First-principles data

LiMgBO3 (C2/c) was studied in r2SCAN, where its total magnetic moment per atom equals 0.00 μ_B/atom.